Calculated properties

Si vacancy with added H near the interface of Si₃N₄ on Si(001), z = 3.8 Å into Si, with z = 0 at interface 1 by DFT-HSE06 (remark: one site in one model; includes a wider rearrangement of the stack; the passivant doesn't stay bonded at the defect; not checked against measurements) → defect binding energy (positive if binding is favorable) relative to H_i placed 8.5 Å inside the Si, with the Fermi energy at the VBM of Si 1.39 eV